With r2SCAN+rVV10, we obtain for monoclinic YC₇I₂ in C2/m a density ρ of 4.12 g/cc, a ΔE vs. competing phases of 47 meV/atom, a cohesion energy of 6.56 eV per atom and an electronic DOS g(E_F) of 0.12 per eV per atom.
With AFQMC on cohesion (against r2SCAN), we obtain for rhombohedral Be₂NF in R-3m a change in cohesive energy on going from DFT to auxiliary-field QMC of -0.13 eV per atom.
Calculations on orthorhombic Cu₃Ge with DFT-r2SCAN yield a density ρ of 8.84 g/cc, a ΔE vs. competing phases of 15 meV/atom, a cohesion energy of 3.88 eV per atom and an electronic DOS g(E_F) of 0.26 per eV per atom.
With DFT-r2SCAN, we obtain for rhombohedral Ba₂PI in R-3m an electronic dielectric permittivity ε_el (r2SCAN meta-GGA) of 5.30.
Calculations on hexagonal Co₃In₂Sn in P6/mmm with DFT-PBEsol yield a ΔH_f of -0.01 eV per atom.
With DFT-HSE06, we obtain for MgCd(CO3)2 in P-31c a calculated VBM–CBM gap of 5.23 eV.
Calculations on trigonal Ni₃CuAs₂Se₂ in P-3m1 with DFT-r2SCAN yield a ΔH_f of -0.25 eV per atom.
Calculations on rhombohedral Cu₂TeCl₆ in R-3 with r2SCAN+rVV10 yield a magnetization M of 0.00 μB per atom.
Calculations on rhombohedral K₄CaSb₂ in R-3m with DFT-PBE yield a calculated VBM–CBM gap of 0.08 eV.
Calculations on monoclinic Ca₂GeSiN₄ in Pc with G0W0 with the Wannier-Mott model (from r2SCAN) (remark: with the binding by the Wannier-Mott model) yield a calculated optical band gap (G0W0-BSE) of 4.91 eV.
With DFT-PBE, we obtain for inverse perovskite Sc₃InN a magnetization M of 0.00 μB per atom.
Calculations on orthorhombic CsFeSnS₃ in Fmm2 with DFT-r2SCAN yield a mean atomic volume of 28.5 Å³/atom.
Calculations on BiHgO2I in C2/c with r2SCAN+D4 yield a ΔH_f of -0.84 eV per atom.
Calculations on rhombohedral Ag₃Cu₂Au₃S₄ in R-3m with DFT-r2SCAN yield a mean atomic volume of 19.5 Å³/atom.
With r2SCAN+rVV10, we obtain for monoclinic Au₂AsS₂ in C2/m a density ρ of 7.74 g/cc, a ΔE vs. competing phases of 21 meV/atom and a cohesion energy of 3.46 eV per atom.
Calculations on cubic Ag₃CrO₄F in P-43m with DFT-r2SCAN yield a density ρ of 5.97 g/cc, a ΔE vs. competing phases of 9 meV/atom and a cohesion energy of 3.86 eV per atom.
Calculations on orthorhombic Rb₂CuSb in Cmcm with DFT-HSE06 yield a magnetization M of 0.00 μB per atom.
Calculations on Ge2Te3 in P1 with r2SCAN+rVV10 yield a mean atomic volume of 35.6 Å³/atom.
Calculations on hexagonal CsVCl₃ in P6₃/mmc with r2SCAN+U yield a magnetization M of 0.00 μB per atom.
With DFT-PBE, we obtain for tetragonal BaNi₂Si₄ in I4/mmm a calculated VBM–CBM gap of 0.00 eV.
With r2SCAN+rVV10, we obtain for orthorhombic Cd₃GaSb₃ in C222₁ a ΔH_f of 0.06 eV per atom.
With r2SCAN+U+rVV10, we obtain for W2Br3Cl3 in P-62m a ΔH_f of -0.84 eV per atom.
Calculations on WNiIr in P21/m (compare: mixture) with DFT (LDA) yield a LDA equilibrium volume of 13.09 Å³/atom and an energy of formation ΔE_f (DFT-LDA) of -0.245 eV per atom.
With DFT-r2SCAN, we obtain for monoclinic NaAg₃Bi₂O₆ in C2/c a ΔH_f of -0.87 eV per atom.